Computed values

At the r2SCAN meta-GGA level, the Y4SnC2Bi (11-20) surface (P-6m2) (3.6 Å film) shows a workfunction of 2.50 eV.
At the AM05 level, the (100) surface plane of yttrium rhodium gallium silicide (YRh2GaSi) (P4/nmm) (6.1 Å film) shows a workfunction of 3.83 eV.